Computed values

Within PBEsol, In3AlP4 (space group I-42m) (remark: doubtful) is found to have an average high-frequency dielectric constant of 10.29 and a directionally averaged long-wavelength refractive index of 3.207.